Q: What does PBEsol give for tetragonal Cd4Cu4As3P in I4mm, tetragonal?
A: The cell volume per atom is 17.1 Å³ per atom.